Mg2CdZnS4 (Pm) by DFT-PBEsol → electron band mass 0.19 m0
VHfTaC₃ (P3̄m1), under uniaxial strain of -1.6% in the [0001] direction by DFT-PBE → unit-cell parameter a 3.168 Å, lattice constant c 15.00 Å, crystallographic density Dx 11.37 g/cm^3, mean distance to the closest neighbouring atom 2.192 Å, shortest Hf–X distance (X in the first shell) 2.252 Å, largest Hf–ligand distance in the first coordination shell 2.305 Å